Task: estimate the rVV10 result for LaSc3H4I8 [Imm2].
Answer: mixing enthalpy with respect to P63/mmc LaHI2 and P63/mmc ScHI2 24.94 meV atom⁻¹